Simulation summary

calcium selenite (P2<sub>1</sub>/c), biaxial ε<sub>∥</sub> = +0.75%, (010) plane by DFT (PBEsol) => computed direct band gap 4.391 eV
BeMnS<sub>2</sub> (I-42d), P = 1.5 GPa by PBEsol+DMFT => largest persistent d-electron local moment in the paramagnet 4.755 μB, maximum equal-time d-shell moment 4.780 μB